1. a free-standing (-111) film of 6 cation layers cut from monoclinic (P21/c) Hf0.5Zr0.5O2, Hf and Zr in alternate planes, bare, doped with 2 Ga for Hf and 1 O vacancy per 44 Å² cell, dopants in the outermost cation layer: PBEsol on r2SCAN+rVV10 geometries (remark: the same calculation in r2SCAN+rVV10 missed its lab check) segregation energy of gallium relative to the middle of the film, negative if favourable -0.757 eV per Ga